First-principles data

Calculations on gaseous BH(OH2) (name: aquahydridoboron) with binary-encounter-Bethe (BEB) theory on Hartree-Fock orbitals with an ωB97M-V threshold (remark: not checked against measurements; a structure keeps a stray imaginary mode) yield a total ionisation cross section σ_ion for 50 eV electrons of 5.67 Å², a total ionisation cross section σ_ion for 70 eV electrons of 5.73 Å², a total ionisation cross section σ_ion for 100 eV electrons of 5.41 Å², a total ionisation cross section σ_ion for 200 eV electrons of 4.16 Å², a total ionisation cross section σ_ion for 500 eV electrons of 2.41 Å² and a total ionisation cross section σ_ion for 1000 eV electrons of 1.46 Å².